First-principles data

With r2SCAN with HSE06 band edges, we obtain for an oxygen-site vacancy (VO) in BaO3Zr (space group #140) (site 4a at 0 0 0.25) (remark: further charges may be stable) an emission width at 300 K (hole capture at charge +1) of 0.64 eV.
With r2SCAN with HSE06 band edges, we obtain for Si on S's site in olivine-type Mg2SiS4 (space group Pnma) (site 8d at 0.17 0.52 0.25) (remark: further charges may be stable) an emission width at 300 K (hole capture at charge 0) of 0.45 eV.
With r2SCAN+rVV10 with HSE06 band edges, we obtain for an indium-site vacancy (VIn) in InNa3Se6Tm2 (space group #12) (remark: further charges may be stable) an emission width at 300 K (electron capture at charge -2) of 0.35 eV.
With r2SCAN+rVV10 with HSE06 band edges, we obtain for fluorine substituting for sulfur (FS) in Cs2Ni3S4 (space group #194) (site 4f at 1/3 2/3 0.65) an emission width at 300 K (electron capture at charge +1) of 0.33 eV.
With r2SCAN+rVV10 with HSE06 band edges, we obtain for Br on Te's site in Cs2Te3 (space group Cmc21) (site 8b at 0.25 0.33 0.85) an emission width at 300 K (hole capture at charge 0) of 0.24 eV.
Calculations on aluminum substituting for titanium (AlTi) in Hf3O8Ti (space group #2) with DD-RSH-CAM yield an emission width at 300 K (electron capture at charge 0) of 0.74 eV.
Calculations on Na on In's site in ZnInGaO4 (space group R3m) with DFT-HSE06 (remark: further charges may be stable) yield an emission width at 300 K (electron capture at charge -1) of 0.62 eV.
Calculations on F on S's site in InSbS3 (space group Pnma) (site 4c at 0.31 0.25 0.21) with r2SCAN+rVV10 with HSE06 band edges (remark: further charges may be stable) yield an emission width at 300 K (hole capture at charge -1) of 0.44 eV.
With r2SCAN with HSE06 band edges, we obtain for manganese substituting for strontium (MnSr) in alpha-CN2Sr (remark: further charges may be stable) an emission width at 300 K (electron capture at charge +1) of 0.76 eV.
With r2SCAN+rVV10 with HSE06 band edges, we obtain for Rb vacancy in RbYS2 (space group R-3m) an emission width at 300 K (electron capture at charge 0) of 0.40 eV.
With r2SCAN with HSE06 band edges, we obtain for nitrogen substituting for oxygen (NO) in CdHgO2 (space group #166) an emission width at 300 K (hole capture at charge -1) of 0.33 eV.
With r2SCAN with HSE06 band edges, we obtain for boron substituting for silicon (BSi) in orthorhombic Ca2Si an emission width at 300 K (hole capture at charge -1) of 0.22 eV.
With r2SCAN+rVV10 with HSE06 band edges, we obtain for zirconium substituting for lanthanum (ZrLa) in CuLa3Se7Sn (space group #173) an emission width at 300 K (hole capture at charge 0) of 0.28 eV.
Calculations on Fe on Zn's site in CdZn7Se8 (space group F-43m) (site 24g at 0.0 0.25 0.25) with r2SCAN with HSE06 band edges yield an emission width at 300 K (electron capture at charge +1) of 0.25 eV.
With r2SCAN+rVV10 with HSE06 band edges, we obtain for an oxygen-site vacancy (VO) in β-OPb (remark: further charges may be stable) an emission width at 300 K (hole capture at charge 0) of 0.39 eV.
With DD-RSH-CAM, we obtain for interstitial ruthenium (Ru_i) in rhombohedral FOY (remark: further charges may be stable) an emission width at 300 K (hole capture at charge +1) of 0.80 eV.